{"formula": "La2NH3", "sg": "#224", "xc": "HSE06 hybrid DFT", "calculated least direct gap [eV]": 1.12, "calculated band gap with spin-orbit coupling [eV]": 1.05, "density [g/cm³]": 5.32, "energy above competing phases [meV/atom]": 105}